Calculated properties

MoS2, Mo knock-on, 2H, bonded to 6 S, 150-atom periodic cell, 0 K, lattice optimised with r2SCAN+rVV10, four-index PKA direction [1 -0.71 -0.29 -0.73], 24° from the closest bond, path 1.0 Å from the S atom lying 2.2 Å ahead, E_R = 20.6 eV (single run) by r2SCAN molecular dynamics → kinetic energy of the struck atom (at 764.65 fs) 0.04 eV